formula, symmetry, case, theory, remark, result
Cu₂SSe, No. 187, -, GGA-PBE, -, density of states within about 0.4 eV of the Fermi level 0.358 states/eV per atom
LuMn₄Al₈, No. 139, P = 4 GPa, GGA-PBEsol, -, lattice constant a 8.595 Å; lattice constant c 4.833 Å; density 5.679 g/cm³; mean distance to the nearest neighbour 2.528 Å
Cs₆ZnSnS₆, No. 8, "+2.4% (100) biaxial strain, out-of-plane dimension fixed", GGA-PBEsol, doubtful, hole mass (harmonic mean over directions) 6.668 m_e
GeSi₇, No. 35, P = 1.5 GPa, GFN1-xTB (tight binding), -, volume 23.0 Å³/atom